Zn2STe (P3m1, #156)
functional: PET-MAD-S 1.6 (machine-learned potential)
remark: without LO-TO splitting
highest Γ-point phonon frequency: 291 cm^-1